ordered ZnSe$_{0.5}$S$_{0.5}$ in P3m1, +2% [11-20] uniaxial strain
functional: r²SCAN+D3(BJ)-ATM
energy relative to the unstrained cell: 2.215 meV/atom
uniaxial stress, positive in tension: 1.687 GPa

Ni$_6$InBi in Pmm2
functional: PET-OMat-S (machine-learned potential)
shear modulus (Hill average): 39.71 GPa
Young's modulus (Hill average): 108.8 GPa

PbYGaO$_4$ in I4mm
functional: MACE-MPA-0+D3(BJ) (machine-learned potential)
formation energy: -2.3 eV per atom

hexagonal BaI$_2$
functional: PET-MAD-S 1.6+D3(BJ) (machine-learned potential)
energy relative to the Pnma structure: 0.75 meV/atom